| formula | symmetry | theory | result |
|---|---|---|---|
| Cu₂Pd₃Ti(011̄2) surface | P3̄m1 | DFT (r2SCAN) | workfunction 4.5 eV |
| HfC₂N₄ | C2/c | DFT (r2SCAN) | total magnetic moment per atom 0.0 μ_B/atom |
| Ta₄Ti₉NaNS₂₅ | P3 | DFT (r2SCAN) | atomic volume 22 A^3/atom |
| MgCuSn2SiAs5 | P1 | hybrid DFT (HSE06) | theoretical energy band gap 0.8 eV |